Calculated properties

Compound	Symmetry	Case	Functional	Calculated band gap [eV]	experiment
Cd2PCl	#156	-	HSE03	0.0	-
tetragonal SrSnO3	I4/mcm	-	PW91	1.4	SrSnO3 (Pnma): optical gap = 3.88 eV (298 K, direct allowed, undoped sample, UV-visible absorption)
TaV2TiSi4	#25	-	r²SCAN	0.0	-
1T-CrTe2	#164	nanosheet, 2-layer	rVV10	0.0	-